Computed values

AuPb4 [Ccce] (started as Aea2) was studied in EAM (force field), where its total energy with respect to the Ccce structure equals 0.000 meV per atom.